cesium zirconate (Cs2ZrO3) (Cmcm)
functional: r²SCAN+rVV10
net spin moment: 0.00 Bohr magnetons per atom

Mg2BN2Br (P-6m2)
functional: r²SCAN
net spin moment: 0.00 Bohr magnetons per atom

HgBe7Te8 (P3m1)
functional: r²SCAN+rVV10
net spin moment: 0.00 Bohr magnetons per atom

lithium tantalate (LiTaO3) (P-1)
functional: r²SCAN
net spin moment: 0.00 Bohr magnetons per atom

stannite copper zinc germanium sulfide
functional: r²SCAN
net spin moment: 0.00 Bohr magnetons per atom

K4Nb12O19 (I4/mmm)
functional: r²SCAN
net spin moment: 0.00 Bohr magnetons per atom

Li2ZnSe2 (P-4m2)
functional: r²SCAN+rVV10
net spin moment: 0.00 Bohr magnetons per atom

Mg7V8O15 (Immm)
functional: r²SCAN
net spin moment: 0.00 Bohr magnetons per atom

La2FeInO6 (P21/c)
functional: HSE
net spin moment: 0.00 Bohr magnetons per atom

Zn2PCl (I-42d)
functional: HSEsol
net spin moment: 0.00 Bohr magnetons per atom

VNi20Al2B6 (F-43m)
functional: r²SCAN
net spin moment: 0.00 Bohr magnetons per atom

HfTi4O10 (P-421m)
functional: r²SCAN
net spin moment: 0.00 Bohr magnetons per atom